Calculated properties

Calculations on the band of the O-H stretch of weakly hydrogen-bonded OH bonded to Si (the lower in wavenumber of 2 such; one mode per cell) at the reacting site before the step O-H* + Si(nPr)Cl3 → O-SiCl3* + C3H8 on α-cristobalite SiO2(101) with 4.9 single silanols per nm² (1.6 nm² cell) with rev-vdW-DF2 (remark: such values missed their lab check in r2SCAN+rVV10) yield a ν̃_harm of 3540 1/cm.